Computed values

Calculations on TaNaF6 (space group Fm-3m) with LDA yield a volume of 17 Å³ per atom. Calculations on GaAuHf (space group F-43m) with PBEsol yield a lowest optical phonon at the zone centre (negative if imaginary) of 157.7 cm⁻¹ and a birefringence (extraordinary less ordinary index) of 0.000. Calculations on Mg2Rb2AsSb (space group P4mm) with PBEsol (remark: without LO-TO splitting) yield a highest zone-center phonon of 272 cm⁻¹. Calculations on ZnPb3S3Te (space group R3m) with r²SCAN+rVV10 yield a calculated band gap of 1.0 eV. Calculations on Al3Fe2Ca (space group P4/mmm) (with the lattice vectors of CaRu2Al3) with PBEsol yield a density of states within about 0.2 eV of the Fermi level of 0.841 states/eV per atom, a spin polarisation near the Fermi level of -34.39 % and a largest spin moment on one atom of 1.732 μB. With PET-OMat-S (machine-learned potential), we obtain for InTi2C (space group R3m) a lowest optical phonon at the zone centre (negative if imaginary) of 85.78 cm⁻¹. With PBEsol, we obtain for PbCdSnS3 (space group P3m1) a calculated smallest direct gap of 0.359 eV. Calculations on RbBr2 (space group C2/m) with r²SCAN yield a highest zone-centre vibration of the computed cell of 209.6 cm⁻¹.